{"compound": "DyCuAl", "space_group": "P-62m", "method": "r²SCAN", "DOS at the Fermi level [per eV per atom]": 0.60}
{"compound": "Zr3Rh5Si2", "space_group": "P4/mbm, #127", "method": "r²SCAN", "DOS at the Fermi level [per eV per atom]": 0.60}
{"compound": "BaSrAuAl", "space_group": "R3m", "method": "r²SCAN+rVV10", "DOS at the Fermi level [per eV per atom]": 0.76}
{"compound": "Zn2InAl2", "space_group": "I4/mmm", "method": "r²SCAN", "DOS at the Fermi level [per eV per atom]": 0.23}